At the PBE+D3(BJ) level, neutral interstitial O (O<sub>i</sub>) in BiSb<sub>3</sub>Se<sub>6</sub> (Cm, no. 8) (30-site supercell, all Δμ = 0 relative to the elemental phases) shows a defect formation energy of -0.40 eV. According to r2SCAN, the double perovskite Ba<sub>2</sub>YTaO<sub>6</sub> (110) surface (Fm-3m, no. 225) (slab thickness = 11.9 Å) has an electron affinity of 2.54 eV. At the HSE06@PBE level, the alpha-GeTe (11-20) surface (R3m, no. 160) (slab thickness = 8.4 Å) shows an ionization potential of 4.99 eV. According to LDA, the MnZn (110) surface (Pm-3m, no. 221) (slab thickness = 10.4 Å) (remark: doubtful: it includes the strain energy of another functional's geometry) has a surface energy of 2.19 J/m². According to PBE, a neutral Se interstitial in CuGaSSe (I212121) (32-atom cell, from the pure elements) (remark: doubtful: it includes the strain energy of another functional's geometry) has a defect formation energy of 2.96 eV. According to PBEsol, the bcc Mo (110) surface (slab thickness = 6.6 Å) has a density of states within about 0.2 eV of the Fermi level of 0.997 states/eV per atom. At the HSE06 level, a (10-10) film of TaN (about 8 Å thick, with W for the outermost Ta) shows a computed band gap of 0.00 eV. At the PBE0@PBE level, the (100) surface of In2AlP2Sb (Imm2) (10.5 Å film) shows an electron affinity of 3.67 eV.